DFT results

Q: What does r2SCAN+rVV10 with HSE06 band edges give for Pbca PdS2(001) on Amm2 BaTiO3(100)?
A: The valence-band offset (PdS2 minus BaTiO3) is 1.49 eV and the conduction-band offset (PdS2 minus BaTiO3) is -1.12 eV.

Q: What does r2SCAN+rVV10 with HSE06 band edges give for Pm-3m LaMg(100) on I4/mmm Ba4As2O(001) (remark: this method failed a lab check: a barrier's change between two metals on one substrate)?
A: The n-type SBH is -0.335 eV and the p-type SBH is 1.47 eV.

Task: estimate the r2SCAN+rVV10 result for a film of cubic HfC(100) on cubic AgI(100) (remark: this method failed a lab check: work of separation).
Answer: work of separation 0.732 J m⁻²

Q: What does r2SCAN with HSE06 band edges give for Tc3Ru on amorphous HfO2 (remark: a learned potential made the glass; doubtful)?
A: The p-type SBH is 3.70 eV.